•C≡Si_3 centre near the polar-face 4H-SiC/SiO2 interface, 0.8 Å into the 4H-SiC from interface 2, the C face, (000-1), of 4H-SiC against SiO2, total charge +1, reaction: among the atoms of C-H + H in a bond of the channel, a step that breaks C-H and Si-H and forms C-H and C-Si
functional: r²SCAN
remark: one path at one site in one model; a more direct path may be much lower; the same calculation in HSE06 missed its lab check
TS energy w.r.t. neutral DB + H2(g) + h⁺ at E_VBM(4H-SiC): -0.65 eV